Calculations on (cyclopentadienyl)tris(dimethylamido)hafnium adsorbed on a full inhibitor layer of octylphosphonic acid (bound by OctPO3H2 + OH* → PC8H18O3* + H2O; 4.1 per nm²), less one molecule per cell, on non-crystalline SiO2 with 4.1 surface OH groups per square nanometer (1.45 nm² cell) with r2SCAN+rVV10 (remark: not checked against measurements; one patch of a glass that a learned potential made; the reference layer relaxed to a lower form; the slab has a lower form) yield a non-dissociative adsorption energy (negative if bound) of -0.87 eV.